* PdAg3Cl6F2 (C2/m, no. 12): r2SCAN meta-GGA E_f -0.75 eV/atom
* Sc3Zn2 (P4/mmm): r2SCAN meta-GGA N(EF) 0.80 per eV per atom
* AmYb2SbO6 (P21/c, no. 14): r2SCAN meta-GGA (remark: Two compounds that might be among its lowest competing phases, Yb3AmO6 (structure by analogy, space group P1, with 40 atoms in its primitive cell) and Yb5Am11O24 (structure by analogy, space group P1, with 40 atoms in its primitive cell), went uncalculated, so the energy above the hull may be too low) E_hull 197 meV atom⁻¹
* Sc5TeSe5 (C2/m): r2SCAN meta-GGA Se 4p orbital occupancy per atom 4.8, occupied Se 4p band center relative to the Fermi level -4.35 eV